1. V3C (Pnma): SevenNet-l3i5 (machine-learned potential) cell volume per atom 10.9 Å3/atom
2. MgCdZn4S2Se4 (P1): SevenNet-l3i5 (machine-learned potential) cell volume per atom 23.9 Å3/atom
3. CsLiCdTe2 (I-4m2): HSE06 cell volume per atom 34.6 Å3/atom
4. HfTiPt9In (I4/mmm): r2SCAN cell volume per atom 15.8 Å3/atom
5. Zr2TiGe2 (P4/mbm): SevenNet-0 (machine-learned potential) cell volume per atom 18.8 Å3/atom
6. Zr3Rh2PdAlIn2 (Amm2): MACE-MPA-0 (machine-learned potential) cell volume per atom 18.8 Å3/atom
7. MnFeCu4Ga6 (I4/mmm): PBEsol cell volume per atom 12.7 Å3/atom
8. Rb2NiCl5 (I4mm): r2SCAN+rVV10 cell volume per atom 28.3 Å3/atom
9. SrCa6 (R-3): r2SCAN cell volume per atom 45.0 Å3/atom
10. ZnCdGePbAs4 (C2): PBEsol cell volume per atom 25.6 Å3/atom
11. LaY2ScO6 (Cm): SevenNet-0 (machine-learned potential) cell volume per atom 14.4 Å3/atom
12. SrIrRh2In4 (C2/m): PET-OMat-S (machine-learned potential) cell volume per atom 22.0 Å3/atom
13. Ti2V4Co5Ir (Imm2): r2SCAN cell volume per atom 12.8 Å3/atom
14. Cu2HgGeTe3S (Cm): PBEsol cell volume per atom 25.7 Å3/atom
15. Ga4C3 (C2/m): r2SCAN (remark: doubtful: two programs disagree under PBEsol) cell volume per atom 12.4 Å3/atom
16. InLaGa (P-62m): BEEF-vdW cell volume per atom 26.6 Å3/atom